Q: What does HSE06+D3 give for hexagonal GaInSe2 (P6_3mc, hexagonal)?
A: The formation energy is -0.61 eV per atom.